r2SCAN gives niobium incorporated on the hafnium sublattice in HfZr$_2$SnSe$_8$ (P$\bar{3}$m1, #164) (site fraction 1/4) (remark: doubtful: it includes the strain energy of another functional's geometry) a substitution energy of 2.18 eV.
r2SCAN gives In substituting for Sn (11-fold site) in Sr3Sn5 (Cmcm) (1 in 20) a substitution energy of 0.08 eV.
SevenNet-0+D3(BJ) (machine-learned potential) predicts that sulfur incorporated on the bromine sublattice in H$_6$AlO$_4$Br (C2/c, #15) (site fraction 1/4) has a substitution energy of 2.47 eV.
revTPSS gives indium incorporated on the silicon sublattice (3-fold site) in Yb$_3$Si$_5$ (P31m, #157) (site fraction 1/15) (remark: doubtful: it includes the strain energy of another functional's geometry) a substitution energy of 0.91 eV.
PET-OMat-S (machine-learned potential) predicts that S substituting for Se (next to 3 Cr and 1 Mn) in AgCr4MnSe8 (I-4m2) (1 in 16) has a substitution energy of -0.23 eV.
MS1 gives tantalum incorporated on the hafnium sublattice in MgHf$_2$Ga$_9$ (P4/mmm, #123) (site fraction 1/8) (remark: doubtful: it includes the strain energy of another functional's geometry) a substitution energy of 1.42 eV.
HSE06 gives palladium incorporated on the platinum sublattice in CaLaPt$_4$ (F$\bar{4}$3m, #216) (site fraction 1/16) a substitution energy of 0.37 eV.
PBEsol gives Zn substituting for Sn (site 3 of 3) in ScFe6Sn6 (P6/mmm) (1 in 18) a substitution energy of 0.62 eV.
SevenNet-0 (machine-learned potential) predicts that lutetium incorporated on the yttrium sublattice (6-fold site) in Y$_7$RuI$_{12}$ (R$\bar{3}$, #148) (site fraction 1/14) has a substitution energy of 0.37 eV.
MACE-MPA-0 (machine-learned potential) gives germanium incorporated on the copper sublattice in Cu$_2$ZnSiSe$_4$ (Pmn2$_1$, #31) (site fraction 1/8) a substitution energy of 1.49 eV.
LDA gives aluminum incorporated on the magnesium sublattice in MgLaNO (Pmc2$_1$, #26) (site fraction 1/8) (remark: doubtful: it includes the strain energy of another functional's geometry) a substitution energy of -0.46 eV.
r2SCAN gives sodium incorporated on the hafnium sublattice in Hf$_2$TiInC (P2/m, #10) (site fraction 1/12) a substitution energy of 1.69 eV.
rVV10 gives bromine incorporated on the selenium sublattice (next to 1 Hf and 2 Sn) in Hf$_2$ZrSn$_2$Se$_{10}$ (P$\bar{1}$, #2) (site fraction 1/20) a substitution energy of -1.23 eV.
r2SCAN+rVV10 predicts that a substitutional nickel dopant in V (Im$\bar{3}$m, #229) (site fraction 1/32) has a substitution energy of -0.54 eV.
TM predicts that carbon incorporated on the nitrogen sublattice in Ti$_4$BN$_2$ (Cmcm, #63) (site fraction 1/12) (remark: doubtful: it includes the strain energy of another functional's geometry) has a substitution energy of 1.97 eV.
SevenNet-0+D3(BJ) (machine-learned potential) gives fluorine incorporated on the oxygen sublattice (site 1 of 3) in CdO (R3m, #160) (site fraction 1/12) a substitution energy of -1.20 eV.
MACE-MPA-0 (machine-learned potential) predicts that nickel incorporated on the copper sublattice in TiCoCuAl (F$\bar{4}$3m, #216) (site fraction 1/8) has a substitution energy of -0.73 eV.
PBEsol predicts that sodium incorporated on the zirconium sublattice (14-fold site) in Zr$_5$Ga$_4$ (P6$_3$/mcm, #193) (site fraction 1/20) has a substitution energy of 2.11 eV.
r2SCAN+D3(BJ)-ATM gives Bi substituting for Te in Ga4SnSb2Te (I-42m) (1 in 4) a substitution energy of 0.96 eV.
r2SCAN+rVV10 predicts that Cr substituting for Ge (site 2 of 2) in Ge3N4 (P31c) (1 in 12) (remark: doubtful: it includes the strain energy of another functional's geometry) has a substitution energy of 0.04 eV.
MACE-MPA-0 (machine-learned potential) gives Al substituting for Ga in Y3NiIn2Ga3 (P31m) (1 in 9) a substitution energy of 0.03 eV.
PET-OMat-S (machine-learned potential) gives sodium incorporated on the palladium sublattice in L12 FePd$_3$ (site fraction 1/24) a substitution energy of 1.03 eV.
r2SCAN+D3(BJ)-ATM gives carbon incorporated on the nitrogen sublattice (site 1 of 3) in In$_2$NP (P3m1, #156) (site fraction 1/9) a substitution energy of 2.17 eV.
r2SCAN gives lithium incorporated on the nickel sublattice in RhNi$_2$Al$_3$ (P4/mmm, #123) (site fraction 1/8) a substitution energy of 0.94 eV.